Within r²SCAN, Mg4Cu in I4/m is found to have a spectral reflectance R(λ) at 450 nm of 88 %, a spectral reflectance R(λ) at 550 nm of 87 %, a spectral reflectance R(λ) at 633 nm of 86 % and a spectral reflectance R(λ) at 650 nm of 86 %.
Within r²SCAN, K<sub>3</sub>(B<sub>12</sub>H<sub>12</sub>)Cl in R-3m, no. 166 is found to have an E above hull of 7 meV atom⁻¹, an E<sub>coh</sub> of 4.32 eV per atom and a mass per unit volume of 1.58 g/cm^3.
Within r2SCAN+rVV10, Sr<sub>2</sub>LaPaBi<sub>4</sub> in P2/m, no. 10 is found to have a m<sub>h</sub>* at 12° from [101] of 0.22 m_e, a hole effective mass along the b axis of 0.57 m_e and a m<sub>h</sub>* at 11° from [10−1] of 2.1 m_e.
Within r²SCAN, Y<sub>3</sub>Au<sub>2</sub>Ge<sub>4</sub> in C2/m, no. 12 is found to have a Fermi-level DOS including spin-orbit effects of 0.38 per eV per atom.
C<sub>14</sub>H<sub>17</sub>F<sub>2</sub>NO<sub>4</sub> in P-1, no. 2 was studied in r2SCAN+rVV10, where its cell volume per atom equals 8.3 Å³/atom.
Within r2SCAN+U, BiCoRhO<sub>6</sub> in P312, no. 149 is found to have a CIE 1976 lightness of 50, an a* (CIELAB colour) of 7, a color parameter b* of -4 and a C* of 8.
Within r²SCAN, La2PdGa3Al4 in P-4m2 is found to have a CIE 1976 lightness of 82, an a* (CIELAB colour) of -1, a color parameter b* of 4 and a C* of 4.
Within r²SCAN, YScRh2 in Fm-3m is found to have a cell volume per atom of 18.2 Å³/atom.